unsupported (011) nanosheet comprising 8 cationic layers of orthorhombic Pca21-HfO2, biaxially strained by -1.5%, positive and negative faces capped with OH⁻ and H⁺ respectively, 1 of each per 36 Å² cell, polar axis [001]
functional: HSE06 on r2SCAN+rVV10 geometries
remark: not checked against measurements; sensitive to the arrangement of H; the k-mesh can miss a band edge
ionisation energy EI on the P+ side: 7.61 eV
ionisation energy at the polarisation's negative face: 6.49 eV
electron affinity E_vac − EC on the side with positive bound polarization charge: 2.43 eV
electron affinity (EA) on the face with negative polarisation charge: 1.31 eV
calculated bandgap (counting any surface states): 5.18 eV

free-standing (101) slab of nonpolar orthorhombic (Pbcn) ZrO2 with 3 cation layers, indexing cell: 5.0 × 5.6 × 5.2 Å, adsorbates: none
functional: one-shot HSE06 on r2SCAN+rVV10 orbitals and geometries
remark: not checked against measurements; the Pbcn crystal isn't quite a minimum; the film left that phase as it relaxed, and what it became depends on the search; the k-mesh can miss a band edge
ionisation energy on the higher-vacuum-level side: 7.76 eV
ionization energy (IE) on the side with the lower vacuum energy: 7.70 eV
electron affinity (E_vac − EC), higher-E_vac face: 2.24 eV
χ (surface with lower E_vac): 2.18 eV
calculated bandgap (counting any surface states): 5.52 eV

unsupported (010) nanosheet comprising 6 cationic layers of orthorhombic Pca21-Hf0.5Zr0.5O2, 4 H2O adsorbed for every 27 Å² of each face, alternately stacked Hf and Zr planes, polar direction parallel to c
functional: r2SCAN+rVV10
remark: the same calculation in HSE06 missed its lab check; some molecules are loosely bound and turn easily; sensitive to the arrangement of H; the k-mesh can miss a band edge
ionization energy (IE) from the bulk VBM to the mean vacuum level of the two faces: 7.78 eV